1. amorphous In-Zn oxide (In:Zn = 1:2), O atom (bonded to 1 In and 3 Zn; 2.73 Å from the defect) at interstitial H (charge -1; as a hydroxyl; nearest metals Zn at 2.4 Å, In at 2.5 Å, Zn at 2.6 Å, In at 2.7 Å and Zn at 2.7 Å): r²SCAN (remark: not checked against measurements; a learned potential made the glass; it may ionize in a larger cell; metals trap two of the electrons, and in HSE06 such forms are almost never as stable as charge +1; without the cell's charged background, about 0.2 eV higher per unit of positive charge; with the core hole its sign may differ) ΔEB(O 1s, initial state) with respect to the pristine-film O average -0.13 eV, change in the atom's initial-state O 1s binding energy on introducing the defect -0.20 eV
2. monoclinic HfO2 (P21/c), Sn on Hf's site next to Ta on Hf's site, net spin 0 μB at charge +1 and 1 μB at charge 0, in a metastable form at charge 0: r²SCAN (remark: one charge is never the lowest (negative U); such energies were too low in their lab check) vertical emission energy for radiative electron capture at charge state +1 0.11 eV, vertical defect-to-conduction-band transition energy, initial charge 0 1.96 eV
3. a Ga dangling bond (backed by three N) with added Cl near the interface of SiO2 on GaN(1-100), 0.6 Å into the GaN from interface 1: HISS (remark: one site in one model; a lower structure may be missing; the passivant also bonds to other atoms; its depth differs with its charge; the same calculation in HSE06 missed its lab check) thermodynamic charge transition level ε(+2/0) referenced to the GaN valence band maximum 0.54 eV
4. gaseous Mo(NtBu)H2, name: (tert-butylimido)dihydridomolybdenum: binary-encounter-Bethe (BEB) theory on G0W0 levels//ωB97X-D3(BJ) (remark: not checked against measurements) total electron-impact ionization cross section at 70 eV 20.3 Å², total electron-impact ionization cross section at 100 eV 19.6 Å², total electron-impact ionization cross section at 200 eV 15.4 Å², total electron-impact ionization cross section at 500 eV 9.01 Å², total electron-impact ionization cross section at 1000 eV 5.44 Å²
5. clean C54-TiSi2(001), intact adsorbed Zr(NMe2)4, adsorbed at an areal density of 0.64/nm²: r²SCAN on r²SCAN+rVV10 geometries (remark: the thin slab distorts; the surface is metastable, as it has a lower form; a bond of the surface opens) Φ_(surface+adsorbate) 3.11 eV
6. a-InGaZnO4 terminated by OH at an areal density of 6.9 nm⁻², band of the C-C stretch of CH3 bonded to C (mixed with the O-C stretch of CH bonded to two C and O; the lower in wavenumber of 2 such; one mode per cell) at the reacting site after the step O-AlMe(OiPr)* + H2O → O-Al(OH)(OiPr)* + CH4 (earlier: AlMe2(OiPr) monomer binds at O-H and loses Me as CH4), supercell cross-section 1.2 nm²: rev-vdW-DF2 (remark: not checked against measurements; one small patch, and a learned potential made the glass; the product may have lower forms) IR intensity per cell from the dynamic dipole normal to the surface 10 km/mol
7. α-cristobalite SiO2(101) surface with 4.9 single silanol groups per nm², C atom (in C7H9MgO3; bonded to H, O and 2 C) of the adsorbed product of the step O-Mg(EtCp)* + O3 → O-Mg(EtCpO3)* (earlier: Mg(EtCp)2 binds at O-H and loses EtCp as EtCpH), adsorbed at an areal density of 0.61/nm²: r²SCAN on r²SCAN+rVV10 geometries (remark: the product may have lower forms) ground-state q_Bader(C) 0.43 e, net Bader charge of the core-ionized carbon atom, core-hole charge included -0.57 e, Bader electron gain ΔN of the adsorbate in response to core ionization (overestimates the transferred charge) 0.07
8. post-reaction complex of the abstraction Si(OCH3)4 + F → Si(OCH2)(OCH3)3 + HF in the gas phase, 2S+1 = 2: PW6B95-D3(BJ)//ωB97X-D3(BJ) (remark: not checked against measurements) relative enthalpy ΔH at 298 K (isolated reactants taken as zero) -191.2 kJ/mol
9. aqueous-phase deprotonation reaction [Cu(C2H3N3)2(H2O)3]²⁺ → [Cu(C2H2N3)(C2H3N3)(H2O)3]⁺ + H⁺, ligand, in any protonation state: 1,2,4-triazole: r²SCAN-D4/SMD//B3LYP-D4 with 12 explicit outer waters (remark: the same calculation in ωB97M-V/SMD missed its lab check; the method's mean absolute error on like measurements is 2.6 log units) pKa (25 °C) 1.8
10. Pd4 cluster on Ag(111), most stable cluster geometry obtained, surface reaction not included: RPBE (remark: the same calculation in r2SCAN+rVV10 missed its lab check; rests on an intact structure that is metastable against reacting with the surface) per-atom dissociation energy of the supported cluster into isolated adatoms 0.35 eV, dissociation energy for loss of one atom as an isolated adatom 0.55 eV, mean adsorption energy per atom relative to free atoms (positive = exothermic) 2.42 eV, fragmentation energy, N → 2 + 2 atoms, both fragments adsorbed 0.78 eV
11. grain-boundary diffusion of B in the Σ9 (221)[1-10] symmetric tilt boundary of bcc W: PBEsol (remark: the same calculation in r2SCAN missed its lab check) Q along [1-10] (formation + migration) 1.42 eV, Q along [11-4] (formation + migration) 2.50 eV, activation energy in the easiest direction minus the bulk value -0.18 eV, Qgb − Qv + E_seg (minimum over directions, E_seg < 0 for segregation) -3.74 eV
12. sapphire (Al2O3), Cl dopant on an O site adjacent to a Si dopant on an Al site, lowest-energy structure taken separately for each charge: HSE06 (remark: the pair may not be bound; its two charges lie on unlike sites or axes; not checked against measurements) (2+/0) charge transition level above the VBM 6.11 eV, pressure coefficient of ε(+2/0) − EV 27 meV/GPa, shift per unit pressure of the (+2/0) trap depth measured from the conduction band edge, EC − ET 24 meV/GPa
13. amorphous InGaO_x (In/Ga = 2/1), O atom (bonded to 2 In and 1 Ga at 1.85 to 2.32 Å), defect-free, melt-quenched sample 4: LAK on r²SCAN geometries (remark: such values missed their lab check; a learned potential made the glass) ¹⁷O quadrupolar coupling constant C_Q 4.25 MHz
14. gas-phase reaction MoH2Cp2 + Si(OH)(CH3)(OSiH3)2 → MoH(OSi(CH3)(OSiH3)2)Cp2 + H2, second reactant: a molecular model of a silanol beside a methyl; surface modeled: a low-k organosilicate: PBE0-D3(BJ)//ωB97X-D3(BJ) (remark: not checked against measurements) 298 K activation enthalpy for the singlet channel measured from the separated-reactant asymptote 164.1 kJ/mol
15. Si-I, substitutional B adjacent to substitutional Te, charge 0, spin 1/2, about Cs symmetry, nucleus: Si with 4 Si at 2.36 Å, 4.5 Å from the atom with the most spin: HSE06 (remark: the cell is far too small for this state; sensitive to the k-mesh) Voronoi spin population of the atom 0.002 electrons, s-orbital spin population in the atom's PAW sphere 0.002 electrons
16. ZnSnO3 in non-crystalline form, reaction Zn-O + H2O → Zn-OH + H-O of one molecule with one Zn-O bond, site: one bond selected for low TS energy, length: 2.01 Å, attacked Zn neighbours: 4 O, leaving O neighbours: 2 Sn + 1 Zn, angles to the bond at O: 98°, 132°: r²SCAN+rVV10 (remark: this method missed its lab check on reaction energies; a learned potential made the glass; other bonds change too; the search is unsure in glasses with a metal; includes a lasting rearrangement of the glass) free energy change of the reaction at 25 °C with every gaseous species at 1 bar 0.29 eV, free energy change of the reaction at 400 °C with every gaseous species at 1 bar 0.93 eV, free energy change of the reaction at 900 °C with every gaseous species at 1 bar 1.75 eV